## SrCuInTe3 [P21/m]
r2SCAN+rVV10 results
remark: may be too low, without LO-TO splitting
highest phonon frequency: 179 cm-1

## Mn2FeSbO6 [P21/c]
r2SCAN+U results
highest phonon frequency: 717 cm-1
highest longitudinal phonon frequency at gamma: 712 cm-1
mean phonon frequency: 339 cm-1
Debye temperature of the mean phonon frequency: 651 K
widest phonon gap: 0 cm-1
zero point energy: 63.1 meV/atom

## Ba6Ni5O15 [R32]
r2SCAN+U results
highest phonon frequency: 664 cm-1
highest longitudinal phonon frequency at gamma: 656 cm-1
mean phonon frequency: 323 cm-1
Debye temperature of the mean phonon frequency: 619 K
widest phonon gap: 38 cm-1
zero point energy: 60.0 meV/atom

## TlBe2(BO3)F2 [R32]
r2SCAN results
highest phonon frequency: 1412 cm-1
highest longitudinal phonon frequency at gamma: 1384 cm-1
mean phonon frequency: 512 cm-1
Debye temperature of the mean phonon frequency: 982 K
widest phonon gap: 236 cm-1
zero point energy: 95.2 meV/atom

## PbSn3Te4 [Cmmm]
r2SCAN+rVV10 results
remark: has imaginary modes; may be too low, without LO-TO splitting
highest phonon frequency: 140 cm-1

## Zr3O3N2 [Cm]
r2SCAN results
highest phonon frequency: 849 cm-1
highest longitudinal phonon frequency at gamma: 849 cm-1
mean phonon frequency: 373 cm-1
Debye temperature of the mean phonon frequency: 715 K
widest phonon gap: 0 cm-1
zero point energy: 69.3 meV/atom

## BaSm2S4 [Pnma]
r2SCAN+rVV10 results
highest phonon frequency: 331 cm-1
highest longitudinal phonon frequency at gamma: 331 cm-1
mean phonon frequency: 169 cm-1
Debye temperature of the mean phonon frequency: 324 K
widest phonon gap: 23 cm-1
zero point energy: 31.4 meV/atom

## stannite Cu2CdSiTe4 [I-42m]
r2SCAN+rVV10 results
highest phonon frequency: 363 cm-1
highest longitudinal phonon frequency at gamma: 363 cm-1
mean phonon frequency: 141 cm-1
Debye temperature of the mean phonon frequency: 270 K
widest phonon gap: 144 cm-1
zero point energy: 26.2 meV/atom

## Ca4Nb2O9 [P21/c]
r2SCAN results
highest phonon frequency: 801 cm-1
highest longitudinal phonon frequency at gamma: 801 cm-1
mean phonon frequency: 336 cm-1
Debye temperature of the mean phonon frequency: 645 K
widest phonon gap: 54 cm-1
zero point energy: 62.5 meV/atom

## BAsO3 [P21/c]
r2SCAN+rVV10 results
highest phonon frequency: 1414 cm-1
highest longitudinal phonon frequency at gamma: 1414 cm-1
mean phonon frequency: 527 cm-1
Debye temperature of the mean phonon frequency: 1011 K
widest phonon gap: 232 cm-1
zero point energy: 98.0 meV/atom

## AgMgP2O7 [C2]
r2SCAN results
highest phonon frequency: 1228 cm-1
highest longitudinal phonon frequency at gamma: 1217 cm-1
mean phonon frequency: 481 cm-1
Debye temperature of the mean phonon frequency: 923 K
widest phonon gap: 185 cm-1
zero point energy: 89.4 meV/atom

## Ba2MnZn2As2O2 [I4/mmm]
r2SCAN results
highest phonon frequency: 444 cm-1
mean phonon frequency: 169 cm-1
Debye temperature of the mean phonon frequency: 325 K
widest phonon gap: 0 cm-1
zero point energy: 31.5 meV/atom
isochoric specific heat at 298 K: 0.327 J/(g K)

## Cs2LiScI6 [P-3m1]
r2SCAN+rVV10 results
highest phonon frequency: 306 cm-1
highest longitudinal phonon frequency at gamma: 306 cm-1
mean phonon frequency: 91 cm-1
Debye temperature of the mean phonon frequency: 174 K
widest phonon gap: 32 cm-1
zero point energy: 16.9 meV/atom

## RbAuO [I4/mmm]
r2SCAN results
highest phonon frequency: 565 cm-1
highest longitudinal phonon frequency at gamma: 565 cm-1
mean phonon frequency: 196 cm-1
Debye temperature of the mean phonon frequency: 376 K
widest phonon gap: 169 cm-1
zero point energy: 36.4 meV/atom

## Ca2NiRuO6 [C2/m]
r2SCAN+U results
remark: has imaginary modes; may be too low, without LO-TO splitting
highest phonon frequency: 707 cm-1

## SrSi6N8 [Imm2]
r2SCAN results
highest phonon frequency: 1177 cm-1
highest longitudinal phonon frequency at gamma: 1177 cm-1
mean phonon frequency: 561 cm-1
Debye temperature of the mean phonon frequency: 1076 K
widest phonon gap: 31 cm-1
zero point energy: 104.4 meV/atom

## X1-Nd2SiO5
r2SCAN results
highest phonon frequency: 1040 cm-1
highest longitudinal phonon frequency at gamma: 1035 cm-1
mean phonon frequency: 391 cm-1
Debye temperature of the mean phonon frequency: 751 K
widest phonon gap: 278 cm-1
zero point energy: 72.8 meV/atom

## Mo3Te2Se2S2 [P3m1]
r2SCAN+rVV10 results
remark: has imaginary modes; may be too low, without LO-TO splitting
highest phonon frequency: 442 cm-1

## Eu(SCN)2 [C2/c]
r2SCAN results
highest phonon frequency: 2108 cm-1
highest longitudinal phonon frequency at gamma: 2108 cm-1
mean phonon frequency: 449 cm-1
Debye temperature of the mean phonon frequency: 862 K
widest phonon gap: 1251 cm-1
zero point energy: 83.5 meV/atom

## SrCaMgSbAs [Cmc21]
r2SCAN+rVV10 results
highest phonon frequency: 320 cm-1
highest longitudinal phonon frequency at gamma: 305 cm-1
mean phonon frequency: 149 cm-1
Debye temperature of the mean phonon frequency: 286 K
widest phonon gap: 12 cm-1
zero point energy: 27.7 meV/atom

## BaGaF6 [R-3m]
r2SCAN results
remark: has imaginary modes; may be too low, without LO-TO splitting
highest phonon frequency: 533 cm-1

## ZnInAsSe [R3m]
r2SCAN+rVV10 results
highest phonon frequency: 254 cm-1
highest longitudinal phonon frequency at gamma: 254 cm-1
mean phonon frequency: 147 cm-1
Debye temperature of the mean phonon frequency: 283 K
widest phonon gap: 7 cm-1
zero point energy: 27.4 meV/atom

## CrBe12 [I4/mmm]
r2SCAN results
highest phonon frequency: 906 cm-1
mean phonon frequency: 501 cm-1
Debye temperature of the mean phonon frequency: 961 K
widest phonon gap: 0 cm-1
zero point energy: 93.1 meV/atom
isochoric specific heat at 298 K: 1.27 J/(g K)

## SrB6 [Pm-3m]
r2SCAN results
remark: may be too low, without LO-TO splitting
highest phonon frequency: 1215 cm-1

## La2CoIrO6 [P21/c]
r2SCAN+U results
remark: may be too low, without LO-TO splitting
highest phonon frequency: 652 cm-1

## SiPN3 [P21]
r2SCAN results
highest phonon frequency: 1484 cm-1
highest longitudinal phonon frequency at gamma: 1484 cm-1
mean phonon frequency: 633 cm-1
Debye temperature of the mean phonon frequency: 1215 K
widest phonon gap: 206 cm-1
zero point energy: 117.8 meV/atom

## TaMn2B4 [Immm]
r2SCAN results
highest phonon frequency: 823 cm-1
mean phonon frequency: 450 cm-1
Debye temperature of the mean phonon frequency: 864 K
widest phonon gap: 120 cm-1
zero point energy: 83.8 meV/atom
isochoric specific heat at 298 K: 0.353 J/(g K)

## β-Y2Si2O7
r2SCAN results
highest phonon frequency: 1146 cm-1
highest longitudinal phonon frequency at gamma: 1146 cm-1
mean phonon frequency: 451 cm-1
Debye temperature of the mean phonon frequency: 865 K
widest phonon gap: 162 cm-1
zero point energy: 83.9 meV/atom

## MnInMoF6 [P-31c]
r2SCAN+U results
highest phonon frequency: 498 cm-1
highest longitudinal phonon frequency at gamma: 496 cm-1
mean phonon frequency: 227 cm-1
Debye temperature of the mean phonon frequency: 436 K
widest phonon gap: 24 cm-1
zero point energy: 42.2 meV/atom

## BaC2 [C2/c]
r2SCAN results
highest phonon frequency: 1898 cm-1
mean phonon frequency: 348 cm-1
Debye temperature of the mean phonon frequency: 668 K
widest phonon gap: 1575 cm-1
zero point energy: 64.8 meV/atom
isochoric specific heat at 298 K: 0.390 J/(g K)

## BaYGe4N7 [P63mc]
r2SCAN results
highest phonon frequency: 861 cm-1
highest longitudinal phonon frequency at gamma: 861 cm-1
mean phonon frequency: 396 cm-1
Debye temperature of the mean phonon frequency: 760 K
widest phonon gap: 59 cm-1
zero point energy: 73.7 meV/atom

## Na2HPO4 [P21/c]
r2SCAN results
highest phonon frequency: 2772 cm-1
highest longitudinal phonon frequency at gamma: 2772 cm-1
mean phonon frequency: 570 cm-1
Debye temperature of the mean phonon frequency: 1093 K
widest phonon gap: 1157 cm-1
zero point energy: 106.0 meV/atom